We ran r2SCAN on cubic Ce3Pd20Ge6 (Fm-3m, cubic) and found that its total magnetic moment per atom is 0.00 Bohr magnetons per atom.
We ran r2SCAN on orthorhombic Ag6AuSn (Pmm2, orthorhombic) and found that its Sn 5p orbital occupancy per atom is 3.3 and its Sn 5p-band center vs. EF (occupied states) is -3.43 eV.
We ran r2SCAN on tetragonal HgBeSe2 (P-4m2, tetragonal) and found that its Hg 5d orbital occupancy per atom is 10, its mean energy of the filled mercury 5d states measured from the valence band edge is -6.81 eV, its Se 4p orbital occupancy per atom is 4.7 and its mean energy of the filled selenium 4p states measured from the valence band edge is -2.90 eV.
We ran r2SCAN on rhombohedral Sc2Zr3 (R-3m, rhombohedral) and found that its unscreened Drude plasma energy is 3.44 eV, its lowest principal unscreened plasma frequency is 2.73 eV, its lowest plasmon excitation energy is 7.32 eV, its negative of the ratio of the real to the imaginary part of the permittivity at 633 nm is 0.26, its αs (opaque sample) is 38 % and its VLT (10 nm film) is 28 %.